Formula & Case & Theory & Remark & ω_harm (lowest mode of the band) [cm⁻¹] & Harmonic vibrational frequency of the band's highest mode [cm⁻¹] \\
\hline
(101) surface of α-cristobalite SiO₂ with 4.9 Q³ silanols/nm² & band of the Si-O stretch of OH bonded to Si (the lower in wavenumber of 2 such; 2 modes per cell) at the reacting site after the step O-SiMe3* + Sn(NMe2)4 → O-Sn(NMe2)3* + SiMe3(NMe2) (earlier: SiMe3(NMe2) binds at O-H and loses NMe2 as HNMe2), 1.6 nm² cell & r2SCAN+rVV10 & such values missed their lab check in r2SCAN+rVV10; the product may have lower forms & 905 & 911 \\
β-Si₃N₄(0001) with NH₂ and NH coverages of 6.0 and 6.0 nm⁻² & band of the scissor of NH2 bonded to Si (mixed with the scissor of NH2 bonded to Hf; 3 modes per cell) at the reacting site before the step N-H* + N-Hf(NH2)3* → (N)2Hf(NH2)2* + NH3 (earlier: HfCl4 binds at N-H and loses Cl as HCl, then NH3 replaces the grafted group's Cl with NH2, releasing HCl (three times)), 1.5 nm² cell & r2SCAN+rVV10 & such values missed their lab check in r2SCAN+rVV10 & 1555 & 1586 \\
Si(100)-(2×1), with one OH and one H on each dimer, and every OH on the same side of the row & band of the bend of SiH bonded to three Si (2 modes per cell) at the reacting site after the step O-H* + O-HfCl3* → (O)2HfCl2* + HCl (earlier: HfCl4 binds at O-H and loses Cl as HCl), 1.2 nm² cell & r2SCAN+rVV10 & the product may have lower forms & 605 & 619 \\
Ru(0001) with hcp-site O at one-quarter-monolayer coverage in a (2×2) arrangement & band of the rock of CH3 bonded to C (mixed with the twist of CH2 bonded to C and Zn; the 3rd highest in wavenumber of 4 such; 3 modes per cell) at the reacting site after the step ZnEt2 → ZnEt* + Et*, 1.0 nm² cell & r2SCAN+rVV10 & such values missed their lab check in r2SCAN+rVV10; the product may have lower forms & 912 & 959 \\